Q: What does transition-state theory on ωB97M(2)//PBE0-D3(BJ) give for the gas-phase reaction Mg(OMe)2 → MgH(OMe) + HCHO (remark: not checked against measurements; the saddle lies below the separated products)?
A: The lg(k∞/s⁻¹) at T = 200 °C is -3.7, the lg(k∞/s⁻¹) at T = 300 °C is -0.4 and the lg(k∞/s⁻¹) at T = 400 °C is 1.8.

Task: estimate the detailed balance with unit sticking on r2SCAN+rVV10//rev-vdW-DF2 result for MoOI$_{2}$_ads on molybdenum (321) (remark: the same calculation in rev-vdW-DF2 missed its lab check on binding energies; a bond is so stretched that an adsorbate may be little more than its pieces; some starts fell apart, so it may be short-lived).
Answer: log10 of the thermal desorption rate constant k$_{des}$ in s⁻¹ at 200 °C -63.8, log10 of the thermal desorption rate constant k$_{des}$ in s⁻¹ at 300 °C -49.4 and log10 of the thermal desorption rate constant k$_{des}$ in s⁻¹ at 400 °C -39.4

Q: What does PBEsol ΔSCF on r2SCAN+rVV10 geometries give for a surface N atom (bonded to 3 H and Si; donating an H bond to F, donating 2 H bonds to N; 0.9 Å below the adsorbate-free surface's top heavy atom) beside reacted MoF6 (split into F5Mo (on N) and F (on Si)) on amorphous Si3N4 with 4.3 NH2 and 4.3 NH per nm² (coverage 0.86 per nm²) (remark: its lab check passed, but had no case like this; one small patch, and a learned potential made the glass; the surface is metastable, as it has a lower form; other products may be lower)?
A: The N 1s core ionization energy (relative to the vacuum level of the surface with no adsorbate, calibrated using one experimental peak) is 404.25 eV and the nitrogen 1s core-electron binding energy shift (ΔCEBE) from the same level in the substrate is 3.09 eV.

Q: What does transition-state theory on ωB97M-V//r2SCAN+rVV10 give for the reaction GeH4(g) + H* → GeH3* + H2(g) (exchange with a surface group; the molecule's Ge atom gives one of its own H atoms to the leaving group, and takes the surface's) at a surface Ge atom on H-terminated Ge(001)-(2×1) (2.56 nm² cell) (remark: not checked against measurements; a lower path may exist)?
A: The log10 of the reaction rate per free site in s⁻¹ from the gas at 1 Torr and 300 °C is -12.6, the log10 of the reaction rate per free site in s⁻¹ from the gas at 1 Torr and 400 °C is -10.0, the log10 of the reaction rate per free site in s⁻¹ from the gas at 1 Torr and 500 °C is -8.0, the log10(k/s⁻¹) from the adsorbed state at 300 °C is -5.5, the log10(k/s⁻¹) from the adsorbed state at 400 °C is -2.7 and the log10(k/s⁻¹) from the adsorbed state at 500 °C is -0.5.

Task: estimate the ωB97X-D3(BJ) result for gaseous CHFClI⁻ (doublet, in loosely held pieces, anion of: chlorofluoroiodomethane).
Answer: ZPE correction 0.486 eV, smallest harmonic wavenumber 39 1/cm and max. harmonic vib. freq. 3059 1/cm

Task: estimate the r²SCAN result for an In atom (bonded to 5 O; 3.31 Å from the defect) at interstitial H (charge +1; as a hydroxyl; nearest metals Zn at 2.5 Å, Zn at 2.5 Å, In at 2.7 Å, In at 2.9 Å and Zn at 3.1 Å) in indium zinc oxide (amorphous, 1 In per 2 Zn) (remark: such values missed their lab check, which had only other elements; a learned potential made the glass; includes a lasting rearrangement of the glass).
Answer: ¹¹⁵In C_Q -200 MHz and electric field gradient asymmetry parameter 0.50

Task: estimate the PBEsol + defect scattering theory result for Ti on Cu's site in CuAl in C2/m (the 2a Cu site, cell with β = 125°) (remark: not checked against measurements).
Answer: isotropic average of the dilute-limit defect resistivity per at.% 29.9 μΩ cm per at.%

Q: What does r2SCAN + harmonic transition-state theory give for S migration by the interstitial mechanism in TiAl in P4/mmm (in the slowest direction, within the (001) plane) (remark: not checked against measurements; run without spin, though r2SCAN would give the crystal moments; most of the impurity would be trapped at vacancies, so a measured diffusivity would be lower)?
A: The log10 of the diffusion coefficient in m²/s at 100 °C is -32.5, the log10 of the diffusion coefficient in m²/s at 400 °C is -20.4, the log10 of the diffusion coefficient in m²/s at 800 °C is -14.9, the Arrhenius activation energy E$_{a}$ of diffusion at 400 °C is 2.00 eV and the log10 D$_{0}$ (D$_{0}$ in m²/s, T = 400 °C) is -5.4.